DFT results

Mg7SCl12 [#148]
functional: r2SCAN + SOC
energy separation between the VBM and the split-off band: 0.084 eV
valence-band spin splitting: 0.00 meV
coefficient α of the SOC-induced valence-band spin splitting: 0.00 eV Å
magnitude of the conduction-band spin splitting: 0.00 meV
conduction-band spin-splitting coefficient α: 0.00 eV Å

Zn2Si2SbAs3 [#5]
functional: r2SCAN + SOC
energy separation between the VBM and the split-off band: 0.38 eV
valence-band spin splitting: 3 meV
coefficient α of the SOC-induced valence-band spin splitting: 0.27 eV Å
magnitude of the conduction-band spin splitting: 0.00 meV
conduction-band spin-splitting coefficient α: 0.05 eV Å

pyrochlore Lu2Sn2O7
functional: r2SCAN + SOC
energy separation between the VBM and the split-off band: 0.024 eV
valence-band spin splitting: 0.00 meV
coefficient α of the SOC-induced valence-band spin splitting: 0.00 eV Å
magnitude of the conduction-band spin splitting: 0.00 meV
conduction-band spin-splitting coefficient α: 0.00 eV Å

NaPd2S3 [#164]
functional: r2SCAN + SOC
energy separation between the VBM and the split-off band: 0.093 eV
valence-band spin splitting: 0.00 meV
coefficient α of the SOC-induced valence-band spin splitting: 0.00 eV Å
magnitude of the conduction-band spin splitting: 0.00 meV
conduction-band spin-splitting coefficient α: 0.00 eV Å

YCuMgSe3 [Cmcm]
functional: r2SCAN + SOC
energy separation between the VBM and the split-off band: 0.19 eV
valence-band spin splitting: 0.00 meV
coefficient α of the SOC-induced valence-band spin splitting: 0.00 eV Å
magnitude of the conduction-band spin splitting: 0.00 meV
conduction-band spin-splitting coefficient α: 0.00 eV Å

K2NaTaTe4 [I-42m]
functional: r2SCAN + SOC
energy separation between the VBM and the split-off band: 0.44 eV
valence-band spin splitting: 0.00 meV
coefficient α of the SOC-induced valence-band spin splitting: 0.10 eV Å
magnitude of the conduction-band spin splitting: 0.00 meV
conduction-band spin-splitting coefficient α: 0.14 eV Å

Fr2AgIrF6 [#225]
functional: r2SCAN + SOC
energy separation between the VBM and the split-off band: 0.67 eV
valence-band spin splitting: 0.00 meV
coefficient α of the SOC-induced valence-band spin splitting: 0.00 eV Å
magnitude of the conduction-band spin splitting: 0.00 meV
conduction-band spin-splitting coefficient α: 0.00 eV Å

Cs3TeF [#221]
functional: r2SCAN + SOC
energy separation between the VBM and the split-off band: 0.69 eV
valence-band spin splitting: 0.00 meV
coefficient α of the SOC-induced valence-band spin splitting: 0.00 eV Å
magnitude of the conduction-band spin splitting: 0.00 meV
conduction-band spin-splitting coefficient α: 0.00 eV Å

SrBe2AsP [#107]
functional: r2SCAN + SOC
energy separation between the VBM and the split-off band: 0.21 eV
valence-band spin splitting: 0.00 meV
magnitude of the conduction-band spin splitting: 0.00 meV

panichiite ((NH4)2SnCl6)
functional: r2SCAN + SOC
energy separation between the VBM and the split-off band: 0.069 eV
valence-band spin splitting: 0.00 meV
coefficient α of the SOC-induced valence-band spin splitting: 0.00 eV Å
magnitude of the conduction-band spin splitting: 0.00 meV
conduction-band spin-splitting coefficient α: 0.00 eV Å

Ba2CeGeO6 [#225]
functional: r2SCAN + SOC
energy separation between the VBM and the split-off band: 0.018 eV
valence-band spin splitting: 0.00 meV
coefficient α of the SOC-induced valence-band spin splitting: 0.00 eV Å
magnitude of the conduction-band spin splitting: 0.00 meV
conduction-band spin-splitting coefficient α: 0.00 eV Å

Ag3InAl2Se6 [I-4]
functional: r2SCAN + SOC
energy separation between the VBM and the split-off band: 0.19 eV
valence-band spin splitting: 27 meV
coefficient α of the SOC-induced valence-band spin splitting: 0.30 eV Å
magnitude of the conduction-band spin splitting: 0.00 meV